{"formula": "gas-phase ion-pair formation e⁻ + SiCl3(dmp) → SiCl2(dmp)⁺ + Cl⁻ + e⁻", "case": "dmp: 3-dimethylaminopropyl", "xc": "B2GP-PLYP-D3(BJ)//ωB97X-D3(BJ)", "remark": "not checked against measurements", "thermodynamic threshold energy at 0 K [eV]": 5.43}
{"formula": "SiClI2⁻ formation by electron attachment to gas-phase SiFClI2 with loss of a neutral fluorine atom", "xc": "CCSD(T)//ωB97X-D3(BJ)", "remark": "not checked against measurements", "thermodynamic threshold energy at 0 K [eV]": 3.16}
{"formula": "gas-phase dissociative ionization e⁻ + Ir(C5Me5)(C2H4) → Ir(C5Me5) + C2H4⁺ + 2 e⁻", "xc": "r²SCAN-D4//ωB97X-D3(BJ)", "remark": "not checked against measurements; a ground state's spin is unsure", "thermodynamic threshold energy at 0 K [eV]": 13.16}
{"formula": "the gas-phase ion-pair formation e⁻ + CH3Br → CH2Br⁺ + H⁻ + e⁻", "xc": "B2GP-PLYP-D3(BJ)//ωB97X-D3(BJ)", "remark": "not checked against measurements", "thermodynamic threshold energy at 0 K [eV]": 12.25}
{"formula": "the gas-phase dissociative electron attachment e⁻ + AlCl3(py) → AlCl3⁻ + pyridine", "case": "py: pyridine", "xc": "r²SCAN-D4//ωB97X-D3(BJ)", "remark": "not checked against measurements", "thermodynamic threshold energy at 0 K [eV]": 0.30}
{"formula": "the gas-phase dissociative electron attachment e⁻ + SiHMe(OEt) → SiHMe + OEt⁻", "xc": "PBE0-D3(BJ)//ωB97X-D3(BJ)", "remark": "not checked against measurements", "thermodynamic threshold energy at 0 K [eV]": 2.28}
{"formula": "fragmentation of an isolated GeCl(NH2)2 molecule into GeCl(NH2)⁻ and NH2 upon electron attachment", "xc": "B2GP-PLYP-D3(BJ)//ωB97X-D3(BJ)", "remark": "not checked against measurements", "thermodynamic threshold energy at 0 K [eV]": 0.94}
{"formula": "gas-phase dissociative electron attachment e⁻ + SiCl2(OEt) → SiCl(OEt)⁻ + Cl", "xc": "B2GP-PLYP-D3(BJ)//ωB97X-D3(BJ)", "remark": "not checked against measurements", "thermodynamic threshold energy at 0 K [eV]": 2.29}
{"formula": "dissociative attachment process e + WOCl → O⁻ + WCl in the gas phase", "xc": "r²SCAN-D4//ωB97X-D3(BJ)", "remark": "not checked against measurements", "thermodynamic threshold energy at 0 K [eV]": 6.17}
{"formula": "gas-phase dissociative ionization e⁻ + GeMeCl3 → GeCl3 + CH3⁺ + 2 e⁻", "xc": "ωB97M-V//ωB97X-D3(BJ)", "remark": "not checked against measurements", "thermodynamic threshold energy at 0 K [eV]": 13.08}
{"formula": "the gas-phase dissociative electron attachment e⁻ + PH2(tBu) → PH(tBu)⁻ + H", "xc": "r²SCAN-D4//ωB97X-D3(BJ)", "remark": "not checked against measurements", "thermodynamic threshold energy at 0 K [eV]": 2.33}
{"formula": "gas-phase ion-pair formation e⁻ + SiCpCl3 → SiCpCl2⁺ + Cl⁻ + e⁻", "xc": "r²SCAN-D4//ωB97X-D3(BJ)", "remark": "not checked against measurements", "thermodynamic threshold energy at 0 K [eV]": 7.51}
{"formula": "gas-phase dissociative ionization e⁻ + SiF2(OiPr) → SiF(OiPr)⁺ + F + 2 e⁻", "xc": "B2GP-PLYP-D3(BJ)//ωB97X-D3(BJ)", "remark": "not checked against measurements", "thermodynamic threshold energy at 0 K [eV]": 13.61}
{"formula": "ion-pair production in the gas phase (e + PtBr2 → PtBr⁺ + Br⁻ + e)", "xc": "PBE0-D3(BJ)//ωB97X-D3(BJ)", "remark": "not checked against measurements", "thermodynamic threshold energy at 0 K [eV]": 9.17}
{"formula": "RuI(CO)2⁻ + CO⁺ ion-pair channel of gas-phase RuI(CO)3 under electron impact", "xc": "r²SCAN-D4//ωB97X-D3(BJ)", "remark": "not checked against measurements", "thermodynamic threshold energy at 0 K [eV]": 12.51}
{"formula": "the gas-phase dissociative ionization e⁻ + Ir(Me-amd)(cod) → Ir(cod)⁺ + Me-amd + 2 e⁻", "case": "Me-amd: N,N'-dimethylacetamidinato, cod: 1,5-cyclooctadiene", "xc": "PBE0-D3(BJ)//ωB97X-D3(BJ)", "remark": "not checked against measurements", "thermodynamic threshold energy at 0 K [eV]": 10.52}